Calculated properties

r2SCAN gives As2CaRh5 (Immm) a main component Vzz of the EFG tensor at Ca of 1.60 ×10²¹ V/m², an electric field gradient asymmetry η at the calcium nucleus of 0.44, a magnitude of the Ca quadrupole coupling constant of 1.58 MHz, a maximum calcium nuclear quadrupole resonance (NQR) frequency of 0.332 MHz, a main component Vzz of the EFG tensor at As of 10.2 ×10²¹ V/m² and an electric field gradient asymmetry η at the arsenic nucleus of 0.35.

r2SCAN gives As2Fe4Y (P4_2/mnm) a Fermi-level density of states of 0.43 per eV per atom.

r2SCAN+rVV10 gives AcRb4Te8U3 (R-3m) an on-site magnetic moment m_U of 2.85 μ_B.

r2SCAN gives Na9AcSi4S12 (C2) a mean Na Bader volume of 9.6 Å3, a mean Ac Bader volume of 25.1 Å3, a mean Si Bader volume of 8.9 Å3 and a mean S Bader volume of 36.1 Å3.